First-principles data

Formula; Case; Functional; Remark; E_VBM − E_VBM(wurtzite film), aligned at the anions [eV]; Conduction-band minimum (CBM) position vs. that of the WZ film, with energies lined up at the anions [eV]
layered hexagonal AlN co-doped with 8.33 cat% Zn and 8.33 cat% Hf, held flat; on a wurtzite-phase (0001) template at 0% epitaxial strain, single quasirandom Al40Zn4Hf4N48 supercell; HSE06 on r²SCAN+rVV10 geometries; not checked against measurements; 0.97; 0.50